First-principles data

compound & symmetry & case & functional & remark & result & measured \\
\hline
tetragonal AlCSc$_{2}$Y & P4/mmm, tetragonal & neutral interstitial Al, 30-atom supercell, elemental reference states & DFT-HSE06 & doubtful: it includes the strain energy of another functional's geometry & formation energy 1.51 eV & - \\
orthorhombic GeO$_{4}$Sn & Pmmm, orthorhombic & (100) surface plane, 7.6 Å thin film & HSE03 & - & calculated bandgap energy 1.83 eV & - \\
HfS3 & P21/m & - & DFT-HSE06 & - & calculated widest band gap in the vicinity of the Fermi level 1.979 eV; calculated E$_{LUMO}$ − E$_{HOMO}$ 1.979 eV & optical gap = 2.8 eV (ZrSe3 type, optical absorption) \\
orthorhombic GeHf$_{2}$O$_{8}$Ti & Pmmm, orthorhombic & Zr-for-Ti substitution, site fraction 1/4 & DFT-HSE06 & - & calculated widest band gap in the vicinity of the Fermi level 3.498 eV; calculated E$_{LUMO}$ − E$_{HOMO}$ 3.498 eV & - \\